Calculated properties

When a neutral P-on-Sb antisite (site 1 of 3) in Ga6PAs2Sb3 (Cm) (36-atom cell) is calculated with HSE, the calculated max. energy gap near EF is 0.740 eV and the calculated energy of the lowest unoccupied state relative to the highest occupied state is 0.740 eV.